RPBE run on diffusion of N_i along the (113) twin interface in TiSi2 (Strukturbericht C54), with a the shortest axis and c the longest (remark: not checked against measurements) finished: migration barrier Em, [1-10] direction = 1.86 eV, in-plane hopping barrier perpendicular to [1-10] = 1.90 eV, lowest-direction migration energy relative to bulk = 1.04 eV, migration barrier in the easiest direction minus the bulk's, plus the segregation energy = -0.70 eV
optB86b-vdW on r2SCAN geometries run on V2AlC (P63/mmc), Ge migration by the interstitial mechanism (remark: not checked against measurements) finished: migration energy in the (001) plane = 0.17 eV, upper bound on the 3D migration barrier = 5.47 eV, transition-state solution energy of Ge, highest saddle, vs. elemental bulk Ge = 3.49 eV